Calculated properties

r2SCAN run on Gd₂Pt(0 1 1) surface in #62 finished: workfunction = 2.86 eV
r2SCAN run on Nb₂OsB₂(2 1 2) surface in #128 finished: workfunction = 4.33 eV
r2SCAN run on ErCu2Ge2 in I4/mmm, (116) surface finished: workfunction = 4.12 eV
r2SCAN run on Nb6InBi in Pm-3, (210) surface finished: workfunction = 4.02 eV
r2SCAN+rVV10 run on Y3AlN2 in P63/mmc, (10-10) surface finished: workfunction = 2.77 eV
r2SCAN run on Ta5B6 in Cmmm, (111) surface finished: workfunction = 4.33 eV
r2SCAN run on TaZn₃(1 1 0) surface in #221 finished: workfunction = 4.20 eV
PBEsol run on In₂Ti₅N₃(011̄2) surface in #166 finished: workfunction = 3.72 eV
r2SCAN run on SrMg₂Rh(0 4 1) surface in #63 finished: workfunction = 3.02 eV
r2SCAN run on SrIrAl₄Si₂(1 0 2) surface in #123 finished: workfunction = 4.15 eV
r2SCAN run on MnNi₄Al₃(011̄8) surface in #166 finished: workfunction = 4.77 eV
r2SCAN run on TaPt₃(1 0 0) surface in #11 finished: workfunction = 5.18 eV